First-principles data

tetragonal Ga₂AlP₂Sb (No. 119) / SCAN (remark: doubtful: it includes the strain energy of another functional's geometry) / formation energy: -0.4 eV per atom
orthorhombic NbRuRhCo (No. 47) / DFT (r2SCAN) (remark: doubtful: it includes the strain energy of another functional's geometry) / formation energy: -0.2 eV per atom
orthorhombic PtCoNiSi₆ (No. 44) / PET-OMat-S (machine-learned potential) / formation energy: -0.4 eV per atom
monoclinic ordered Ba₀.₅Ca₀.₅Sb₂ (No. 6) / DFT (r2SCAN) (remark: doubtful: it includes the strain energy of another functional's geometry) / formation energy: -0.8 eV per atom
cubic Mg₃SnO (No. 221) / DFT (PBEsol) / formation energy: -1.1 eV per atom
tetragonal ordered Ba₀.₈Sr₀.₂O (No. 139) / WC / formation energy: -2.9 eV per atom
hexagonal ordered Si₀.₅Sn₀.₅ (No. 194) / DFT (PBEsol) (remark: doubtful: it includes the strain energy of another functional's geometry) / formation energy: 0.3 eV per atom
monoclinic Al₈C₃Si₃ (No. 12) / DFT (r2SCAN) (remark: doubtful: it includes the strain energy of another functional's geometry) / formation energy: 0.1 eV per atom